When InSc2Se (space group No. 194) (face: (1 0 5)) is calculated with r2SCAN+rVV10, the area fraction of {105} facets in the Wulff shape is 2.7 %.